DFT results

Compound, Symmetry, System, Method, Remark, Result
"Cu_n cluster (n = 5) on silylated α-cristobalite SiO2(101) (OSiMe3 coverage 2.4 nm⁻², OH coverage 2.4 nm⁻²)", -, "best structure from the search, no reaction with the substrate", DFT-PBEsol, the same calculation in r2SCAN+rVV10 missed its lab check; an atom lies within the surface; may include a change of the surface itself; includes the cost of raising sunken adatoms to the surface; rests on an intact structure that is metastable against reacting with the surface, "binding energy of one atom to the rest of the adsorbed cluster, relative to an isolated adatom (positive if bound) 1.93 eV"
monoclinic HfO2, P21/c, "Mg on Hf's site next to Ti on Hf's site, charge -1, spin 1/2, about C1 symmetry, nucleus: Mg with 6 O at 2.09 to 2.28 Å, part of the defect, 2.16 Å from the atom with the most spin", DFT-HSE06, this charge is never the stable one, ²⁵Mg quadrupolar coupling constant C_Q -6.08 MHz; asymmetry parameter of the electric-field-gradient (EFG) tensor 0.59; spin-up minus spin-down electron count in the atom's Voronoi cell -0.004 electrons; PAW-sphere s spin population of the atom -0.001 electrons; spin-up minus spin-down p occupation in the atom's PAW sphere -0.001 electrons